First-principles data

Task: estimate the DFT-PBE result for TaAgS2 in P63mc.
Answer: density of states within about 0.4 eV of the Fermi energy 0.174 states/eV per atom

Q: What does DFT-PBE give for Al2GaSb3 in I-4m2?
A: The enthalpy of formation is -0.16 eV/atom.

Task: estimate the PET-OMat-S (machine-learned potential) result for PbSnSTe in #160.
Answer: enthalpy of formation -0.40 eV/atom

Q: What does DFT-PBEsol give for Ni2BC in Pmma (1 + 1 superlattice)?
A: The enthalpy of formation is 0.24 eV/atom.

Q: What does DFT (LDA) give for Zn2GeSe2S2 in P-42m (2 + 2 superlattice)?
A: The enthalpy of formation is -0.57 eV/atom.

Q: What does revPBE give for a nanosheet of VSSe (remark: doubtful)?
A: The density of states within about 0.2 eV of the Fermi energy is 0.865 states/eV per atom.

Q: What does optB88-vdW give for a nanosheet of PbBr$_{2}$?
A: The calculated minimum vertical band gap is 3.237 eV.

Task: estimate the PBE+D3(BJ) result for a nanosheet of ZrSeTe (double layer, interlayer rotation 180°, Te at the Zr top site).
Answer: adhesion energy between the two layers 0.419 J m-2